crystal, symmetry, system, method, remark, result
aqueous-phase hydrolysis of the Ga-P linkage by H₃O⁺ in the Ga(OH)₂(H₂O)-PH₂ cluster representing GaP, -, "hydrolytic pathway, 1 M etchant, 3 added explicit waters", ωB97M-V/C-PCM//B3LYP-D4, "this method missed its lab check; the metal has fewer neighbors than in many solids, so may react far more easily than its film; the metal may hold too few waters; ωB97M-V's barriers on metals are below measured ones", "free energy of activation ΔG_act (25 °C, max. rise from reactants or any prior minimum) 66.0 kJ/mol; log₁₀(k_TST/s⁻¹) per bond (25 °C, [etchant] = 1 M) 1.2"
substitutional defect (SH)_N in an unsupported h-BN monolayer, -, -, dielectric-dependent range-separated hybrid r2SCAN, -, stable charge state at midgap Fermi level 0.00 e; maximum stable defect charge q_max 1 e; most negative thermodynamically stable charge -1 e
"H2O adsorbed on fluorinated wurtzite ZnO(10-10), with 11.9 F per nm²", -, "coverage 0.75 per nm², intact", rev-vdW-DF2//r2SCAN+rVV10, "not checked against measurements; the surface is metastable, as it has a lower form", binding energy to the surface (negative if bound) -0.70 eV
Ni_3 on the (101) surface of α-cristobalite SiO₂ bearing 4.9 F atoms per nm², -, "lowest-energy isomer identified, without surface reaction", rev-vdW-DF2, the same calculation in r2SCAN+rVV10 missed its lab check; an atom lies within the surface; includes the cost of raising sunken adatoms to the surface; rests on an intact structure that is metastable against reacting with the surface, energy per atom to break the cluster up completely into isolated adatoms on the surface 1.03 eV; energy to remove one atom from the cluster as an isolated adatom 2.18 eV
"Si(111), with one CH3 on each top Si atom", -, "recoil ejection of Si(CH3) from the surface, single trajectory, recoil energy 8.971 eV, whole Si(CH₃) group kicked along the outward surface normal, 3 Si–Si bonds to the surface, group's Si atom 2.30 Å below the topmost atom, 1.15 nm² cell, 0 K", r2SCAN molecular dynamics, -, ΔE_pot(t = 8.43 fs) 0.96 eV; ΔE_pot(t = 17.26 fs) 2.86 eV; ΔE_pot(t = 29.26 fs) 5.09 eV; ΔE_pot(t = 44.26 fs) 6.81 eV; ΔE_pot(t = 65.26 fs) 6.98 eV; ΔE_pot(t = 90.76 fs) 7.72 eV
Σ83 (119)[1-10] symmetric tilt grain boundary in rock-salt ZrN, -, -, PBEsol + Landauer transport, the same calculation in r2SCAN missed its lab check on pure metals' clean boundaries, "specific resistance (resistance × area) 1.67 fΩ m²; mean electron reflectivity 63.9 %; area-normalised Landauer conductance, G/A 0.3836 ×10¹⁵ S/m²"
AlRh, Pm3̄m, "freestanding (111) thin film (t = 1.12 nm), 13-atomic-layer slab, Al termination on both surfaces, 300 K, current ∥ [101̄]", r2SCAN, not checked against measurements, ballistic conductance divided by width (Gb/W) 8.37 G₀/nm; ballistic Landauer conductance per cross-sectional area G/A 0.580 ×10¹⁵ S/m²; specific ballistic conductance (G/A) divided by its bulk value 1.41; (σ/τ)/(σ/τ)_bulk at equal constant τ 0.953
clean (110) surface of tungsten, -, "bis(cyclopentadienyl)dimethylhafnium adsorbed, 1.13 nm² periodic slab, gas held at 10 Pa", transition-state theory on r2SCAN+rVV10, the adsorbed molecule has a nearly broken bond, "base-10 logarithm of the equilibrium fractional coverage of the intact adsorbate at 250 °C, without reactions 0.0"
a-InGaZnO₄ obtained at a quenching rate of 3 K ps⁻¹, -, "O atom (bonded to 1 In and 2 Ga at 1.80 to 2.25 Å), pristine, quenched model 2", r2SCAN, "such values missed their lab check; a learned potential made the glass; the sign means little, as η is near 1", nuclear quadrupole coupling constant C_Q of ¹⁷O 5.38 MHz; ηQ 0.94
"amorphous mixed oxide of indium, gallium and zinc in the atomic proportions 3:1:1", -, "O atom (neighbours In at 2.09 Å (which has 5 O), In at 2.11 Å (6 O), In at 2.14 Å (6 O)), defect-free, melt-quenched sample 4, broadened by 1 eV, energy scale aligned to the experimental peak of ZnO", LAK with a full core hole on r2SCAN geometries, such values missed their lab check; a learned potential made the glass, "E_onset (O K-edge, σ = 0.25 Mb) 531.20 eV; center of mass of the O K-edge XAS spectrum between 528 and 548 eV 537.73 eV; photon energy of the 1st of 2 absorption maxima at the oxygen K edge 532.9 eV; O K-edge absorption peak energy (2nd of 2 peaks) 537.7 eV"
the gas-phase dissociative ionization e⁻ + Si(NMe2)(OMe) → Si(OMe)⁺ + NMe2 + 2 e⁻, -, -, CCSD(T)//ωB97X-D3(BJ), not checked against measurements, thermochemical onset at 0 K 10.22 eV
ordered Sc₀.₁₂₅Al₀.₈₇₅N, Cm, "As interstitial, alloy with ordered site occupancies", DD-RSH-CAM, -, distance between As and its nearest neighbor N in the +5 charge state 1.78 Å; distance between As and its nearest neighbor N in the +3 charge state 1.82 Å; distance between As and its nearest neighbor N in the +1 charge state 1.73 Å; distance between As and its nearest neighbor N in the 0 charge state 1.79 Å; distance between As and its nearest neighbor N in the -1 charge state 1.89 Å